Simulation summary

Compound	Symmetry	Theory	Result
AsNbP2Ta2	#38	DFT-HSE06	min. optical phonon freq. at Γ (imag. as negative) 138.3 cm^-1
AlAsSeSi	#156	r2SCAN+D3(BJ)	highest Gamma-point phonon wavenumber of the calculated cell 503.0 cm^-1